DFT results

crystal  method  remark  result
Ag(111) on Sb2O3(100) (valentinite structure)  r2SCAN+rVV10  this method failed a lab check: a work of adhesion's change between two substrates  work of separation 0.35 J/m²; work of adhesion (at most twice the metal's surface energy) 0.35 J/m²; contact angle 136 degrees
Ge/In0.125Al0.875P on Ge(110)  HSE06 with spin–orbit coupling  -  hole barrier from the first layer into the second 1.495 eV; theoretical first layer's gap 0.716 eV; theoretical second layer's gap 2.091 eV